First-principles data

1. AgAl3(100) surface in #129, t_film = 7.2 Å: EAM (force field) surface energy 1.08 J m⁻²
2. Hf2WIrO8(010) surface in #35, t_film = 10.2 Å: r2SCAN-L (remark: doubtful: it includes the strain energy of another functional's geometry) surface energy 0.77 J m⁻²
3. MgV2P2O10 in C2/m: DFT-HSE06 (remark: doubtful) theoretical largest eigenvalue gap in the neighborhood of the Fermi level 3.598 eV
4. ScInMnSe3(110) surface in #63, t_film = 7.4 Å: DFT-HSE06 (remark: not the ground state) highest spin magnetic moment among all atomic sites 4.323 Bohr magnetons